DFT results

r²SCAN run on a-InGaZnO₄ containing one V_O, number of atoms: 168, sample index: 6 (remark: a learned potential made the glass; not checked against measurements) finished: effective long-range hopping barrier with the deepest site as energy zero, charge +2 = 1.39 eV
HSE06 (relaxed in HSE06) run on V_O defect in amorphous Ga-Zn oxide, Ga/Zn = 2/1, number of atoms: 168, sample index: 5 (remark: a learned potential made the glass; not checked against measurements; a lower path may be missing) finished: effective long-range hopping barrier with the deepest site as energy zero, charge +2 = 1.44 eV